Calculated properties

- hexagonal germanium dioxide, nitrogen-for-oxygen substitution adjacent to a hafnium-for-germanium substitution, in its lowest form at each charge: DD-r2SCAN (remark: the pair may not be bound; not checked against measurements) lowest principal value of the elastic dipole tensor for q = -1, E<sub>F</sub> = E<sub>VBM</sub> (positive = expansive) 1.3 eV, intermediate principal value of the elastic dipole tensor (positive = expansive) for charge state -1, Fermi level at the VBM 4.9 eV, maximum eigenvalue of the elastic dipole tensor P<sub>ij</sub> for q = -1 and E<sub>F</sub> = E<sub>VBM</sub> (positive = expansive) 8.3 eV
- m-zirconia, oxygen vacancy adjacent to an yttrium-for-zirconium substitution, charge 0, spin 1/2, on the O site with 3 Zr at a mean 2.09 Å, about C1 symmetry, nucleus: Zr with 6 O at 2.04 to 2.26 Å, with the most spin: HSE06 (remark: hardly checked against measurements for such a metal; much of the isotropic part may be the PAW potential's error; the isotropic part is numerically unsure by about 3 MHz; the orbital term is left out, and may be large; the isotropic part lacks core polarization) a<sub>iso</sub>(⁹¹Zr) -87.1 MHz
- silicon carbide (SiC) in #216, in biaxial tension in (100), equal strains in the plane, free along its normal: RPBE average in-plane true stress at 24% biaxial strain 47.8 GPa, average in-plane true stress at 26% biaxial strain 48.5 GPa, average in-plane true stress at 28% biaxial strain 48.7 GPa, average in-plane true stress at 29% biaxial strain 47.9 GPa, average in-plane true stress at 30% biaxial strain 43.5 GPa
- NH2 adsorbed on Ru(10-15) precovered with 1.8 (Cp) per nm², 1.69 nm² cell: rev-vdW-DF2 q<sub>Bader</sub>(ads) -0.36 e, work function change upon adsorption, ΔΦ -0.19 eV, highest adsorbate normal-mode frequency (harmonic approximation) 3438 1/cm
- amorphous InGaO_x (In/Ga = 1/2), O atom (bonded to 1 In and 2 Ga; 3.79 Å from the defect) at an O vacancy with one H 3.4 Å away (charge +1; as H on metal; the missing O was bonded to 1 In and 3 Ga; the metals nearest to the vacant site are Ga at 1.8 Å, Ga at 2.0 Å, Ga at 2.2 Å, In at 2.7 Å and Ga at 3.3 Å): r2SCAN (remark: not checked against measurements; a learned potential made the glass; without the cell's charged background, about 0.2 eV higher per unit of positive charge; with the core hole its sign may differ) initial-state ΔBE(O 1s) vs. the O mean in the defect-free film -0.26 eV, initial-state O 1s core-level shift (CLS) from the same atom's binding energy in the pristine structure 0.03 eV
- F-terminated amorphous SiO<sub>2</sub> (4.1 F nm⁻²), C atom (bonded to 2 H and 2 C) of intact adsorbed (3-aminopropyl)triethoxysilane, coverage 0.69 per nm²: PBEsol ΔSCF on r2SCAN+rVV10 geometries (remark: its lab check passed, but had no case like this; one small patch, and a learned potential made the glass; the surface is metastable, as it has a lower form) C 1s binding energy (referenced to the vacuum level of the adsorbate-free surface, calibrated to one measured line) 290.69 eV
- Ni2Al3 in P-3m1, Re migration by the vacancy mechanism, on Al's site, paired with a vacancy of Al: optB86b-vdW on r2SCAN geometries (remark: not checked against measurements; the host rearranges differently round the pair and the lone vacancy; in the lowest pair an atom of Ni has filled the Al vacancy and left its own site empty) solute–vacancy binding energy (positive = attractive) 0.39 eV
- H loss from adsorbed C<sub>2</sub>H<sub>2</sub> to give CHC* and H* on Al/Ir-terminated IrAl(110) with 15.6 atoms/nm² of predeposited Al, 1.02 nm² cell: optB88-vdW//rev-vdW-DF2 (remark: the same calculation in rev-vdW-DF2 missed its lab check on clean surfaces' barriers) energy barrier for the surface reaction from the adsorbed initial state 1.78 eV, reverse reaction barrier with respect to separately adsorbed products 0.91 eV, apparent activation barrier, referenced to the gas-phase reactant -0.37 eV, TS energy shift, covered minus clean surface, gas-referenced 0.49 eV
- ZrSiO4 in I41/amd, F on O's site next to interstitial H, charge +1, spin 1/2, about C1 symmetry, nucleus: O with 1 Si at 1.62 Å and 2 Zr at 2.13 to 2.27 Å, 2.27 Å from the atom with the most spin: DD-PBE0 on HSE06 geometries (remark: this charge is never the stable one) isotropic hyperfine parameter a for ¹⁷O 1.52 MHz, A<sub>dip</sub>(¹⁷O) (A∥ = A<sub>iso</sub> + 2A_dip) -1.31 MHz, electric quadrupole interaction constant eQV_zz/h of O-17 -2.99 MHz, Voronoi spin population of the atom 0.016 electrons
- AbbA AbbA stacking of a parallel GaS bilayer, at -2% biaxial strain, sites lettered from the bottom, anions in capitals: LDA (remark: not checked against measurements) stacking energy relative to AbbA BccB 46.36 meV per unit cell, distance from the top atomic plane of the lower layer to the bottom atomic plane of the upper layer 3.712 Å
- wurtzite aluminum nitride in #186, calcium-for-aluminum substitution adjacent to a carbon-for-nitrogen substitution, in its lowest form at each charge: HSE06 (remark: not checked against measurements) relaxation volume ΔV<sub>rel</sub> of the 0 charge state 14.5 Å3, slope of the defect formation energy versus biaxial strain in the (001) plane (tensile positive) for charge state 0 -295 meV/%, strain sensitivity of the defect formation energy under [100] uniaxial tensile stress, signed minimum over orientations (q = 0) -136 meV/%, strain derivative of the defect formation energy for uniaxial stress along [100] (tensile strain positive), charge state 0, maximum over defect orientations -89 meV/%
- the reaction HI* → H* + I* on Mo(110) precovered with 1.1 PhMe per nm², 1.75 nm² cell: harmonic transition-state theory on r2SCAN+rVV10//rev-vdW-DF2 (remark: the same calculation in rev-vdW-DF2 missed its lab check on clean surfaces' barriers) log10(k<sub>1</sub>/s⁻¹), forward step, T = 200 °C 12.8, log10(k<sub>1</sub>/s⁻¹), forward step, T = 300 °C 12.9, log10(k<sub>1</sub>/s⁻¹), forward step, T = 400 °C 12.9, log10 of the backward rate constant in site⁻¹ s⁻¹ at 300 °C and unit coverages -10.9
- hydrogen at an interstitial site near the junction of orthorhombic-phase HfO<sub>2</sub>(100) and amorphous SiO<sub>2</sub>, 1.5 Å into the amorphous SiO2 from interface 2, bonded to 1 O at charge +1, bonded to 1 Hf + 1 Si at charge -1, Fermi level at the VBM of orthorhombic HfO2, against H2 molecules: HSE06 (remark: one site in one model; not checked against measurements) defect formation energy in charge state +1 -4.30 eV
- hydroxylated hexagonal La<sub>2</sub>O<sub>3</sub>(0001) (10.0 OH/nm²), surface O atom (bonded to H and 2 La, and to Si of the adsorbate; donating an H bond to Cl; 0.3 Å above the adsorbate-free surface's top heavy atom; one of 2 alike) beside reacted SiH2Cl2 (split into SiH2 (on O) and 2 × Cl (on La)), coverage 0.83 per nm²: r2SCAN ΔSCF on r2SCAN+rVV10 geometries (remark: its lab check passed, but had no case like this; one of several forms of this termination; the surface is metastable, as it has a lower form; the substrate's O line converged slowly; other products may be lower) initial-state contribution to the O 1s core-level shift relative to the substrate peak 2.86 eV
- CH<sub>3</sub>OH/Ir(111) with 1.9 acac nm⁻² preadsorbed, 1.61 nm² cell, acac: acetylacetonate: r2SCAN+rVV10//rev-vdW-DF2 (remark: the same calculation in rev-vdW-DF2 missed its lab check on clean surfaces) adsorption energy E<sub>ads</sub> (negative = bound) -1.01 eV
- gaseous SiHF2I, name: difluoroiodosilane: binary-encounter-Bethe (BEB) theory on G0W0 levels//ωB97X-D3(BJ) (remark: not checked against measurements) Maxwellian electron-impact ionization rate coefficient at T<sub>e</sub> = 2 eV 2.4e-16 m³/s, Maxwellian electron-impact ionization rate coefficient at T<sub>e</sub> = 3 eV 2e-15 m³/s, Maxwellian electron-impact ionization rate coefficient at T<sub>e</sub> = 5 eV 1.3e-14 m³/s, Maxwellian electron-impact ionization rate coefficient at T<sub>e</sub> = 10 eV 6.9e-14 m³/s
- adsorbed palladium cluster of 3 atoms on clean RuAl(110), lowest form found, unreacted with the surface: PBEsol (remark: the same calculation in r2SCAN+rVV10 missed its lab check) binding energy per atom relative to isolated adatoms (positive = bound) 0.12 eV, dissociation energy for loss of one atom as an isolated adatom 0.29 eV, formation energy per metal atom (reference: bulk metal) 0.03 eV, cohesive energy per atom of the adsorbed cluster, including its bonding to the surface, vs. free atoms (positive = bound) 4.42 eV
- alpha-alumina in #167, technetium-for-aluminum substitution, charge +3, spin 1/2, about C1 symmetry, nucleus: Al with 6 O at 1.79 to 2.11 Å, 2.91 Å from the atom with the most spin: DD-PBE0 on HSE06 geometries (remark: the isotropic part lacks core polarization) ²⁷Al isotropic hyperfine coupling constant 16.4 MHz, b(²⁷Al) = (A<sub>∥</sub> − A<sub>iso</sub>)/2 1.73 MHz
- Zr(CH3CH(CH2)CH3)Br3 adsorbed on Al-terminated D023-ZrAl3(110): rev-vdW-DF2 q<sub>Bader</sub>(ads) -1.44 e, adsorption-induced work function change at a coverage of one adsorbate per 1.47 nm² -0.08 eV, highest adsorbate normal-mode frequency (harmonic approximation) 2996 1/cm
- the reaction NH3* → NH2* + H* on Si-terminated TaSi2(10-12) precovered with 7.9 N per nm², 1.53 nm² cell: RPBE//rev-vdW-DF2 (remark: the barrier may be too high, as the path starts above the reactants' lowest state; the surface itself rearranges; the layer rearranges into a higher form than its reference, and a lower one may exist; the search may have missed a lower arrangement of the layer; may include a further rebuilding of the surface) TS energy shift, covered minus clean surface, gas-referenced -0.32 eV
- HfO2 in Pca21, Co on Hf's site: r2SCAN with HSE06 band edges (remark: less sure for a partly filled d or f shell; an unsure finite-size correction; the carriers may be the host's own; a charge may not be stable; the host's gap may be too narrow; this method missed its lab check) (−3/−5) CTL above the VBM 5.71 eV, (−3/−5) CTL below the CBM 0.37 eV
- pre-reactive complex in the gas-phase reaction of GaF3 with (CH3)2NNH2 forming Ga(CH3N(CH3)NH)F2 and HF, in the singlet electronic state: PW6B95-D3(BJ)//ωB97X-D3(BJ) (remark: not checked against measurements) ΔH_298 with respect to the isolated reactants -170.8 kJ mol⁻¹
- aqueous conversion of [Pt(C2H4NO2)(OH)(H2O)] (square planar, singlet, ligand bound by 1 amine N and 1 carboxyl O) to [Pt(C2H4NO2)(OH)(H2O)2] (square planar, singlet, ligand bound by 1 amine N), balanced by liquid water; ligand, in any protonation state: glycinate: r2SCAN-D4/SMD//B3LYP-D4 with no outer waters (remark: not checked against measurements) change in standard Gibbs free energy at 25 °C 33.9 kJ mol⁻¹
- a single Mn adatom on bare Si(100), with buckled dimers (p(2×2)), unreacted with the surface: r2SCAN+rVV10 (remark: this method missed its lab check; the intact adatom is only metastable) adsorption energy relative to the isolated gas-phase atom (positive = exothermic) 3.01 eV
- solid Os(C5Me5)H5, molecular crystal, space group P21212, 4 formula units per primitive cell: r2SCAN+rVV10//rev-vdW-DF2 (remark: the same calculation in rev-vdW-DF2 missed its lab check on differences between like compounds; melting and decomposition are ignored; a very soft mode may overstate the entropy and pressure) base-10 logarithm of the vapor pressure in Pa at 25 °C -0.8, base-10 logarithm of the vapor pressure in Pa at 50 °C 0.5, base-10 logarithm of the vapor pressure in Pa at 100 °C 2.4, base-10 logarithm of the vapor pressure in Pa at 150 °C 3.9, temperature at which the vapour pressure of the solid reaches 1 Torr 365 K
- amorphous InGaO_x (In/Ga = 1/5), Ga atom (bonded to 5 O; 3.75 Å from the defect) at interstitial H (charge -1; as a hydroxyl; nearest metals Ga at 2.2 Å, Ga at 2.4 Å, In at 2.7 Å, In at 3.0 Å and Ga at 3.2 Å): LAK on r2SCAN geometries (remark: such values missed their lab check; a learned potential made the glass; metals trap two of the electrons, and in HSE06 such forms are almost never as stable as charge +1; includes a lasting rearrangement of the glass) nuclear quadrupole coupling constant C_Q of ⁷¹Ga 17.6 MHz
- zinc-blende ZnTe, aluminum-for-zinc substitution, in its lowest form at each charge: DD-r2SCAN (remark: not checked against measurements) elastic dipole P at charge +1, Fermi level at the valence band maximum, with P<sub>ij</sub> = P δ<sub>ij</sub> (positive for expansion of the host) 2.1 eV
- amorphous In-Ga-Zn oxide (In:Ga:Zn = 3:2:1), O atom (bonded to 2 In, 1 Ga and 1 Zn; 2.84 Å from the defect) at an O vacancy (charge 0; the missing O was bonded to 1 In, 1 Ga and 1 Zn; nearest metals In at 1.8 Å, Ga at 2.5 Å, Zn at 2.6 Å, Zn at 2.7 Å and In at 3.3 Å): r2SCAN (remark: not checked against measurements; a learned potential made the glass; it may ionize in a larger cell; with the core hole its sign may differ) initial-state ΔBE(O 1s) vs. the O mean in the defect-free film 0.34 eV, initial-state O 1s core-level shift (CLS) from the same atom's binding energy in the pristine structure 0.22 eV
- clean tantalum (110) surface, ordered monolayer of the sulfonic acid C10H5F17O3S (R-SO3H → RSO3* + ½ H2, R = 1H,1H,2H,2H-perfluorodecyl), 3.72 molecules per nm², 2 per cell: optB88-vdW on rev-vdW-DF2 geometries (remark: not checked against measurements; noisy by about 0.05 eV) work function of the bare surface 4.99 eV
- monoclinic gallium oxide, gallium vacancy adjacent to a sulfur-for-oxygen substitution, charge 0, spin 1/2, on the Ga site with 4 O at a mean 1.84 Å and the O site with 3 Ga at a mean 1.87 Å, about C1 symmetry, nucleus: S with 1 O at 1.60 Å and 1 Ga at 2.30 Å, part of the defect and with the most spin: DD-PBE0 on HSE06 geometries (remark: a lower, rearranged state exists; the sign means little, as η is near 1) ³³S NQCC -34.7 MHz
- amorphous In-Ga-Zn oxide (In:Ga:Zn = 2:1:1), Zn atom (bonded to 4 O; 3.47 Å from the defect) at interstitial H (charge -1; as H on metal; nearest metals In at 1.8 Å, In at 1.9 Å, Zn at 2.7 Å, Zn at 3.0 Å and In at 3.2 Å): r2SCAN (remark: not checked against measurements; a learned potential made the glass; usually not the lowest form at this charge; without the cell's charged background, about 0.2 eV higher per unit of positive charge; with the core hole its sign may differ) initial-state ΔBE(Zn 1s) vs. the Zn mean in the defect-free film -0.18 eV, initial-state Zn 1s core-level shift (CLS) from the same atom's binding energy in the pristine structure -0.67 eV
- cyclo-CH<sub>2</sub>CH<sub>2</sub>CH<sub>2</sub>CH<sub>2</sub>CH<sub>2</sub>CH<sub>2</sub>CH<sub>2</sub>CH<sub>2</sub> adsorbed on Rh(100): rev-vdW-DF2 largest C-C bond length inside the adsorbate 1.54 Å